Simulation summary

Compound  Space group  Theory  Volume [Å³ per atom]
Ca5Pb3Zr8O24  R3  r2SCAN meta-GGA  13.7